{"formula": "ferroelectric orthorhombic HfO2", "case": "H–Sc complex (H(i)–Sc(Hf)), charge -1, spin 1/2, about C1 symmetry, nucleus: Sc with 7 O at 2.11 to 2.31 Å and 1 H at 2.39 Å, part of the defect, 2.39 Å from the atom with the most spin", "xc": "r2SCAN on HSE06 geometries", "remark": "not checked against measurements; this charge is never the stable one; the electron may be partly the host's own", "quadrupole coupling eQVzz/h of ⁴⁵Sc [MHz]": -10.3}
{"formula": "intermediate of the gas-phase ligand exchange Zr(N(CH3)2)4 + AlCl3 → Zr(N(CH3)2)3Cl + Al(N(CH3)2)Cl2", "case": "spin singlet, new bonds made and old ones not yet broken, off-path", "xc": "ωB97X-D3(BJ)", "Zr-N distance (bond that the reaction breaks) [Å]": 2.27, "Zr-N Mayer bond order (bond that the reaction breaks)": 0.48, "Al-Cl distance (bond that the reaction breaks) [Å]": 2.18, "Al-Cl Mayer bond order (bond that the reaction breaks)": 0.86, "Zr-Cl distance (bond that the reaction forms) [Å]": 2.80, "Zr-Cl Mayer bond order (bond that the reaction forms)": 0.39}
{"formula": "amorphous SiO2 with 4.1 OH/nm²", "case": "loss peak (mostly the O-H stretch of hydrogen-bonded OH bonded to Mo and Si) in the infrared difference spectrum (after less before, reacting groups only, field normal to the surface, 20 cm-1 line width) of the step O-H* + O-MoOCl3* → (O)2MoOCl2* + HCl (earlier: MoOCl4 binds at O-H and loses Cl as HCl), lateral cell size 1.5 nm²", "xc": "r2SCAN+rVV10", "remark": "not checked against measurements; one small patch, and a learned potential made the glass; the product may have lower forms", "infrared intensity lost (per cell, as that of one line of the same height) [km/mol]": 110}
{"formula": "Si-I", "case": "Te–Sn complex (Te(Si)–Sn(Si)), charge +1, spin 1/2, about C3v symmetry, nucleus: Si with 4 Si at 2.35 to 2.36 Å, 4.47 Å from the atom with the most spin, mean of 3 alike", "xc": "DFT-HSE06", "remark": "probably depends on the cell's size; the isotropic part lacks core polarization", "principal ²⁹Si hyperfine value (smallest in size) [MHz]": -16.9, "principal ²⁹Si hyperfine value (middle in size) [MHz]": -17.1, "principal ²⁹Si hyperfine value (largest in size) [MHz]": -17.2}
{"formula": "adsorbate-free In0.5Ga0.5As(110)", "case": "recoil ejection of In from the surface, In sitting 0.71 Å below the top atom, 3-fold coordinated to substrate As, kicked straight out along the normal, lateral cell area 1.46 nm², 0 K", "xc": "PBEsol on r2SCAN geometries", "remark": "not checked against measurements", "frozen-atom removal energy (to take neutral In far away with every atom frozen) [eV]": 5.65}
{"formula": "unsupported 6-cation-layer ZrO2 (101) slab cleaved from the tetragonal P42/nmc phase", "case": "Miller indices referred to the 3.6 × 3.6 × 5.2 Å cell, unpassivated, 1 Ce_Zr per 45 Å² surface cell, dopants in the second cation layer", "xc": "one-shot HSE06 on r2SCAN+rVV10 orbitals and geometries", "remark": "the same calculation in r2SCAN+rVV10 missed its lab check", "segregation energy from the film's middle (negative if favorable) [eV per Ce]": -0.048}
{"formula": "tetragonal rutile SnO2", "case": "Co substitutional on Sn, charge +1, spin 1, about C2v symmetry, nucleus: Sn with 6 O at 2.05 to 2.11 Å, 3.7 Å from the atom with the most spin, mean of 4 alike", "xc": "DD-PBE0 on HSE06 geometries", "remark": "the ground state is unsure", "net spin on the atom (in its Voronoi cell) [electrons]": 0.000}
{"formula": "CaTiO3-based perovskite alloy with 4 Sr on the Ca sublattice and 4 Hf on the Ti sublattice per 8 formula units", "case": "space group P1, single quasi-random configuration, relaxed stress-free cell, referred to pseudocubic axes a ≤ b ≤ c", "xc": "DFT-PBEsol", "remark": "not checked against measurements", "lattice constant a [Å]": 3.926, "lattice constant b [Å]": 3.948, "lattice constant c [Å]": 3.982, "volume per formula unit [Å³]": 61.73}
{"formula": "zb-GaN:Zn,Mo with Zn on 25% and Mo on 8.33% of cation sites", "case": "cell and ions relaxed to zero stress, single Ga32Zn12Mo4N48 SQS cell", "xc": "r2SCAN+rVV10", "effective coordination number of N": 3.8, "mean bond length of N [Å]": 1.951}
{"formula": "adsorbed CH3CCH on the Al-terminated ZrAl3(110) slab in the D0₂₃ structure", "xc": "optB88-vdW//rev-vdW-DF2", "remark": "the same calculation in rev-vdW-DF2 missed its lab check", "adsorption energy (negative if bound) [eV]": -2.33, "formation energy (against CH4(g) and H2(g)) [eV]": 2.44}
{"formula": "NH2- and NH-covered beta-phase Si3N4(0001) (6.0 and 6.0 per nm², respectively)", "case": "N atom (in a molecule with no bond to the surface; bonded to 2 C and Ti; accepting an H bond from N; one of 4 alike) of intact adsorbed Ti(NMe2)4, coverage 0.67 × 10¹⁴ cm⁻²", "xc": "r2SCAN ΔSCF on r2SCAN+rVV10 geometries", "remark": "its lab check passed, but had no case like this", "core-level N 1s binding energy (from the vacuum level of the adsorbate-free surface, calibrated to one measured line) [eV]": 402.18, "core-level N 1s binding-energy shift (relative to the substrate's own line) [eV]": 1.76, "initial-state part of the N 1s shift (relative to the substrate's own line) [eV]": 1.60, "final-state (screening) part of the N 1s shift (relative to the substrate's own line) [eV]": 0.16}
{"formula": "Ce-doped InGaZnO4 (R3m, 11.1% of Zn sites substituted, 1.4×10²¹ cm⁻³)", "case": "non-SOC calculation, crystal with distinct Ga and Zn layers, ordered array of charge-neutral dopants, undoped lattice constants from r2SCAN", "xc": "DFT-r2SCAN", "remark": "the same calculation in HSE06 missed its lab check", "rise of the absorption edge (undoped host with as many electrons in rigid bands) [eV]": 1.350, "optical effective mass (undoped host with as many electrons in rigid bands) [m_e]": 0.467, "unscreened plasma energy (undoped host with as many electrons in rigid bands) [eV]": 2.01}